DFT results

[HSE] Ba2CoB2O6(010) [C2/m], d_slab = 7.9 Å (remark: not the ground state): calculated band gap = 4.08 eV
[HSE] Cu2I3 [Cc]: calculated band gap = 0.00 eV
[HSE] Zr2N2Te [P-3m1]: calculated band gap = 0.00 eV
[HSE] RuCo2Ni2Al5(010) [Amm2], d_slab = 4.0 Å: calculated band gap = 0.00 eV
[r²SCAN] Co5Si(101) [P4/mmm], d_slab = 5.0 Å: calculated band gap = 0.00 eV
[HSE06+D3] Li2TeCl6 [P-31m], two-dimensional crystal, 1-layer slab: calculated band gap = 3.86 eV
[HSE] Cs5AuP2 [R-3m]: calculated band gap = 1.39 eV
[DFT-LDA] HgSe (mercury selenide) [Pmmn]: calculated band gap = 0.00 eV [measured: HgSe (F-43m): band gap 0.0 eV (zero-gap material)]
[HSE] Fe3Co4, slab model of the (001) surface, thickness ≈ 10 Å, indexed as {100} in the underlying cubic cell: calculated band gap = 0.00 eV
[HSE] Fe5GaAl4 [P4/mmm], (110) surface, 4.0 Å film: calculated band gap = 0.00 eV
[GGA-PBEsol] Sc2Ti2Ge2N(100) [I4/mmm], d_slab = 6.0 Å: calculated band gap = 0.00 eV
[HSE06+D3] HfSn4SSe9 [Cm], two-dimensional crystal, 1-layer slab: calculated band gap = 1.09 eV
[rev-vdW-DF2] Mg3Y2Au2 [Cmmm]: calculated band gap = 0.00 eV
[GGA-PBEsol] LuPo [Fm-3m], (110) surface, 10.9 Å film: calculated band gap = 0.00 eV
[r2SCAN+rVV10] SiGeO4 [Cmmm]: calculated band gap = 3.83 eV
[GGA-PBEsol] PuOsB4 [Cmmm], (010) surface, 4.7 Å film (remark: not the ground state): calculated band gap = 0.00 eV
[r²SCAN] Y2VRh3 [R-3m]: calculated band gap = 0.00 eV
[HSE] Zr5In3 [Fmmm]: calculated band gap = 0.00 eV
[EV93] ZrTaN3 [Pnma], (100) surface, 5.7 Å film: calculated band gap = 1.43 eV
[HISS] AgInBi [Immm], (001) surface, 17.6 Å film: calculated band gap = 0.00 eV
[PBEsol+DMFT] Co4PtNi4(110) [I4/mmm], d_slab = 15.9 Å: calculated band gap = 0.00 eV
[HISS] KRb2TiCl6 [R-3]: calculated band gap = 4.18 eV
[HSE] Hf2NbMoC4(11-20) [R3m], d_slab = 8.0 Å: calculated band gap = 0.00 eV
[HSE] In2GaAsSb2(100) [I-4m2], d_slab = 4.4 Å: calculated band gap = 1.43 eV
[BEEF-vdW] Ru4NiAl5 [P4/mmm]: calculated band gap = 0.00 eV
[HSE] Ag2Zn4AlGaSe8 [Amm2]: calculated band gap = 1.97 eV
[r2SCAN+rVV10+SOC] Zr3RuRh2(10-10) [P-3m1], d_slab = 4.0 Å: calculated band gap = 0.00 eV
[HSE] ThCr2Si2-type RbCo2Se2 [I4/mmm], (101) surface, 11.0 Å film (remark: doubtful): calculated band gap = 0.76 eV
[HSE] ordered MgSe0.5Te0.5 [R3m]: calculated band gap = 2.61 eV
[GGA-PBEsol] V2OH4 [C2/m]: calculated band gap = 0.00 eV
[vdW-DF3-opt1] ordered In0.2Ga0.8As(100) [I-4m2], d_slab = 8.1 Å: calculated band gap = 0.96 eV [measured: In0.2Ga0.8As (alloy, F-43m): band gap 1.13 eV (film, 300 K, direct; epitaxial single crystal on (100) GaAs, n = 1e17-1e18 cm-3, electroreflectance)]
[WC] K4OBr2 [I4/mmm]: calculated band gap = 1.12 eV